{"formula": "low-cristobalite SiO2(101) with 4.9 Si–CH3 per square nanometre", "case": "etch step (*O)3Si(CH3) + HF(g) + H2O(g) → (*O)3SiF + CH4(g) + H2O(g) (HF replacing CH3, with H2O as the proton's relay), A_cell = 1.63 nm²", "xc": "HSE06-D3(BJ)//r2SCAN+rVV10 with a CCSD(T) cluster correction", "remark": "not checked against measurements", "total adsorption energy of the two co-adsorbed reactants (negative for exothermic adsorption) [eV]": -0.76, "E(separated products) − E(separated reactants) [eV]": -1.61, "reaction energy from separated reactants to adsorbed products [eV]": -2.00, "energy required to desorb both gaseous products [eV]": 0.38}